## a shorted capacitor of tetragonal (P4mm) PbTiO3 (001) between Al(001) electrodes, 16 cation planes thick, ending in TiO2 below and PbO above, fcc Al strained to fit the film, abrupt single-domain model
RPBE on r²SCAN+rVV10 geometries results
remark: not checked against measurements; an electrode reconstructed
up-polarity energy with respect to down polarity: -1.77 J/m²